DFT results

Task: estimate the r²SCAN result for a tin–fluorine defect pair (Sn_Ga–F_i) in wurtzite gallium mononitride (charge +1, C1 symmetry, local vibrational mode: the 3rd highest of 3, mainly a stretch of Ga-F, in a phonon gap).
Answer: share of the mode's kinetic energy (on the defect's F) 0.45, share of the mode's kinetic energy (on an N 2.17 Å from the defect's F) 0.34, share of the mode's kinetic energy (on a Ga 1.90 Å from the defect's F) 0.06 and angle of the motion from the c axis (for the defect's F) 73 degrees